DFT results

Within PET-OMAD-S (machine-learned potential), AuCu5Sn4Bi2 in Cm is found to have a cell volume per atom of 19.8 Å^3/atom. Al₅N₃As₂ in I4̄m2 was studied in PBEsol, where its E_f equals -0.75 eV per atom. Within PBE, YGa₂AlN₄ in Pm is found to have a mass per unit volume of 4.972 g/cm³, a mean nearest-neighbor separation of 1.961 angstrom, a unit-cell parameter a of 5.351 angstrom, a b-axis lattice constant of 3.336 angstrom, a c-axis lattice parameter of 5.827 angstrom and an interaxial angle β in the conventional cell of 91.06 °. MoNbCN in R3m was studied in vdW-DF, where its DOS near EF (about ±0.2 eV) equals 0.429 states/eV per atom.